Calculated properties

At the HSE06 on r2SCAN geometries level, a Zn atom (bonded to 4 O; 3.73 Å from the defect) at an O vacancy (charge 0; the missing O was bonded to 1 In and 3 Zn; nearest metals Zn at 1.5 Å, Zn at 2.0 Å, Zn at 2.4 Å, In at 2.5 Å and Zn at 3.1 Å) in amorphous In-Zn oxide (In:Zn = 1:5) (remark: such values missed their lab check; a learned potential made the glass) shows a quadrupole coupling C_Q of ⁶⁷Zn of 13.3 MHz.

According to r2SCAN, a Zn atom (bonded to 3 O; 3.44 Å from the defect) at an O vacancy (charge 0; the missing O was bonded to 1 Ga and 3 Zn; nearest metals Zn at 1.5 Å, Ga at 1.7 Å, Zn at 2.2 Å, Zn at 2.2 Å and Zn at 3.3 Å) in amorphous GaZnO_x (Ga/Zn = 1/2) (remark: such values missed their lab check; a learned potential made the glass) has a quadrupole coupling C_Q of ⁶⁷Zn of 52.3 MHz and a field-gradient asymmetry η of 0.46.

According to HSE06 on r2SCAN geometries, a Zn atom (bonded to 4 O; 3.09 Å from the defect) at an O vacancy (charge +2; the missing O was bonded to 4 Zn; nearest metals Zn at 1.6 Å, Zn at 1.9 Å, Zn at 2.2 Å, Zn at 2.5 Å and Zn at 3.1 Å) in amorphous GaZnO_x (Ga/Zn = 1/5) (remark: such values missed their lab check; a learned potential made the glass; includes a lasting rearrangement of the glass) has a quadrupole coupling C_Q of ⁶⁷Zn of 39.4 MHz.